First-principles data

Cs2NaHgF6 (Fm-3m), at 4 GPa by r2SCAN -> volume 16.7 Å³ per atom